First-principles data

beta-cristobalite SiO2 [I-42d], Ir substituting for Si, 25% Ir by r2SCAN => net spin moment of the cell 1 μB, largest spin moment on one atom 0.499 μB
CoPtNi2 [I-4m2], neutral N_i defect, 32-atom host supercell by r2SCAN+rVV10 (remark: doubtful) => net spin moment of the cell 29.91 μB
Mg2AgInS4 [I-42m], Sb substituting for Mg, 1 in 10 by r2SCAN+rVV10 (remark: doubtful: the moment doesn't fit the electron count, so bands are partly filled on this k-mesh) => net spin moment of the cell 0.750 μB, largest spin moment on one atom 0.219 μB
InGa3As2Sb2 [C2], Ti_In defect, 1 in every 4 substituted by LDA (remark: doubtful: the moment doesn't fit the electron count, so bands are partly filled on this k-mesh) => net spin moment of the cell 0.889 μB, largest spin moment on one atom 0.818 μB